| Compound | Space group | Case | Functional | Remark | Result |
|---|---|---|---|---|---|
| InGaZnO₄ (IGZO) | P2/m, no. 10 | pair made of a missing O atom and an Al-for-Ga substitution (v_O–Al_Ga), with its cations ordered, on the O site with 1 Ga + 3 In neighbours at a mean 2.15 Å, net spin 0 μB at charge +2 and 1 μB at charge +1 | DFT (r2SCAN) | one charge is never the lowest (negative U); the pair isn't bound at some charges; one charge would lose its carrier to a band; such barriers missed their lab check, and real ones can be far lower | classical h⁺ capture barrier (CCD curve crossing, q_initial = +1) 0.26 eV |
| diamond cubic Si | Fd-3m | C on Si's site next to interstitial Cu, net spin 1 μB at charge 0 and 0 μB at charge -1, in a metastable form at charge 0 | DFT (r2SCAN) | one charge is never the lowest (negative U); the pair isn't bound at some charges; one vibration describes it poorly; from an extrapolated curve; such barriers missed their lab check, and real ones can be far lower | classical h⁺ capture barrier (CCD curve crossing, q_initial = -1) 0.15 eV |
| GaN (gallium(III) nitride) | - | Rh interstitial (Rhᵢ), net spin 2 μB at charge +1 and 1 μB at charge 0 | hybrid DFT (HSE06) | one vibration describes it poorly; from an extrapolated curve; such barriers missed their lab check, and real ones can be far lower | classical h⁺ capture barrier (CCD curve crossing, q_initial = 0) 1.29 eV |
| baddeleyite-type hafnia | - | Sr-for-Hf substitution (Sr_Hf), net spin 2 μB at charge +2 and 1 μB at charge +1, in a metastable form at charge +1 | HISS | the host also self-traps holes; such barriers missed their lab check, and real ones can be far lower | classical h⁺ capture barrier (CCD curve crossing, q_initial = +1) 0.04 eV; non-radiative hole-capture barrier by Marcus theory, starting from charge state +1 0.04 eV |
| hexagonal lanthana | - | missing O atom (v_O), on the O site with 6 La neighbours at a mean 2.73 Å, net spin 0 μB at charge 0 and 1 μB at charge -1 | HISS | one charge is never the lowest (negative U); from an extrapolated curve; such barriers missed their lab check, and real ones can be far lower | classical electron capture barrier at charge 0 from the configuration coordinate diagram 0.16 eV; electron capture barrier from Marcus theory (initial charge state 0) 0.17 eV |
| CuAu-I ordered In₀.₅Ga₀.₅As | - | In on the As site (In_As), net spin 1 μB at charge +1 and 0 μB at charge 0 | DD-r2SCAN | from an extrapolated curve; such barriers missed their lab check, and real ones can be far lower | classical h⁺ capture barrier (CCD curve crossing, q_initial = 0) 0.00 eV |
| β-gallium(III) oxide | C2/m, no. 12 | As-for-O substitution (As_O), on the O site with 3 Ga neighbours at a mean 1.91 Å, net spin 1 μB at charge 0 and 0 μB at charge -1 | hybrid DFT (HSE06) | one charge is never the lowest (negative U); such barriers missed their lab check, and real ones can be far lower | classical electron capture barrier at charge 0 from the configuration coordinate diagram 0.01 eV; electron capture barrier from Marcus theory (initial charge state 0) 0.01 eV |
| beta-silicon nitride | - | pair made of a missing N atom and a Ge-for-Si substitution (v_N–Ge_Si), on the N site with 3 Si neighbours at a mean 1.74 Å, net spin 0 μB at charge -1 and 1 μB at charge -2, in a metastable form at charge -1 | DD-r2SCAN | from an extrapolated curve; such barriers missed their lab check, and real ones can be far lower | classical electron capture barrier at charge -1 from the configuration coordinate diagram 0.14 eV |